trigonal Zn3SnSe3Te (space group P3m1, No. 156) was studied in r²SCAN, where its mean atomic volume equals 27 Å³ per atom.
MgSn2HgS4 (space group P2/m) was studied in GGA-PBEsol (remark: without LO-TO splitting), where its maximum zone-center phonon frequency (no LO-TO splitting) equals 247 cm-1.
Within rigid-ion Morse (force field), orthorhombic TiGeSi2O8 (space group Immm, No. 71) (biaxially strained by +0.8% in the (001) plane) is found to have a mean atomic volume of 9 Å³ per atom.
Ca2Ir2Ag (space group Immm) was studied in SCAN+rVV10, where its D(E) averaged from about 0.4 eV below to about 0.4 eV above EF equals 0.434 states/eV per atom.